DFT results

tetragonal AuVNb₂ [P4/mmm, #123]
functional: HISS
density of states within about 0.2 eV of the Fermi energy: 0.675 states/eV per atom
mean Fermi speed: 4.699 10⁵ m/s